| Compound | Symmetry | Theory | Mean interatomic distance between zirconium and its 6 nearest neighbouring atoms [Å] |
|---|---|---|---|
| Zr4TeSSe6 | Pm | r²SCAN+D3(BJ) | 2.701 |
| ZrSnS4 | C2/m, no. 12 | r²SCAN+D3(BJ) | 2.577 |